First-principles data

orthorhombic Ti2HfBa3O9 (space group Amm2), ε_[001] = +2.4%, uniaxial
functional: r2SCAN
conduction-band effective mass: 0.94 m_e

cubic B4PN3 (space group P-43m)
functional: RPBE
conduction-band effective mass: 0.36 m_e

trigonal Ba2NF (space group P-3m1), (0001) in-plane biaxial strain of +4.5%, no out-of-plane cell relaxation
functional: PW91
conduction-band effective mass: 0.31 m_e

monoclinic NbSc2SbO8 (space group Cm)
functional: r²SCAN+D3(BJ)
remark: doubtful
conduction-band effective mass: 1.91 m_e

rhombohedral ordered In1.5Al0.5O3 (space group R3), +1% (11-20) biaxial strain
functional: PBEsol
conduction-band effective mass: 0.20 m_e

rhombohedral ordered Ba0.5Sr0.5Hf0.5Zr0.5O3 (space group R-3m), ε_[1-100] = +1%, uniaxial
functional: PBEsol
conduction-band effective mass: 0.48 m_e

monoclinic InScSi2O7 (space group C2), (010) in-plane biaxial strain of +2%, no out-of-plane cell relaxation
functional: PBEsol
conduction-band effective mass: 0.51 m_e

tetragonal ordered PbZr0.5Ti0.5O3 (space group I4mm)
functional: vdW-DF-cx
remark: doubtful
conduction-band effective mass: 0.76 m_e

monoclinic AlScCu2O4 (space group C2/m), +1% uniaxial deformation along [010], cell otherwise fixed
functional: PBEsol
conduction-band effective mass: 0.65 m_e

tetragonal ordered Ba0.5Sr0.5TiO3 (space group P4/mmm), ε_[100] = -1.2%, uniaxial
functional: r2SCAN
conduction-band effective mass: 0.61 m_e

monoclinic TiHf2S6 (space group C2/m), +1% (001) biaxial strain
functional: r²SCAN+D3(BJ)
remark: doubtful
conduction-band effective mass: 0.82 m_e

GaAl3B2As6 (space group Cm), -1.5% biaxial strain in the (001) plane
functional: rSCAN
conduction-band effective mass: 0.24 m_e

La2CrO6 (space group I-42m)
functional: PBEsol
remark: doubtful
conduction-band effective mass: 1.48 m_e

rhombohedral Ga4Br7 (space group R-3m)
functional: r2SCAN
conduction-band effective mass: 0.59 m_e

ZrPtGe (space group F-43m)
functional: LDA
conduction-band effective mass: 1.12 m_e

monoclinic ordered MoSe0.25Te1.75 (space group Pm)
functional: LDA
remark: doubtful
conduction-band effective mass: 0.53 m_e

monoclinic ordered InGa0.5Al0.5O3 (space group Cm), +6.75% [100]/[010] shear strain
functional: PBEsol
conduction-band effective mass: 0.21 m_e

monoclinic SnGe4Si7 (space group Cm), ε_[010] = +2.25%, uniaxial
functional: mBJ
conduction-band effective mass: 0.34 m_e

W4SSe7 (space group P3m1), -1% uniaxial strain along [11-20]
functional: LDA
remark: doubtful
conduction-band effective mass: 0.47 m_e

trigonal AlGaInN3 (space group P3m1), ε_[11-20] = +1.2%, uniaxial
functional: PBEsol
conduction-band effective mass: 0.15 m_e

TiSn2SiO8 (space group P-1)
functional: BLYP
conduction-band effective mass: 1.29 m_e

ScBi2SbSe2Te4, 2D form, in-plane strain: +6%, biaxial
functional: PBE
conduction-band effective mass: 0.22 m_e

orthorhombic tantala (space group Cmmm), +0.5% (001) biaxial strain
functional: mBJ
remark: doubtful
conduction-band effective mass: 0.54 m_e

monoclinic ordered Sn0.5Ge0.5N (space group P21/c)
functional: PBEsol
remark: doubtful
conduction-band effective mass: 0.55 m_e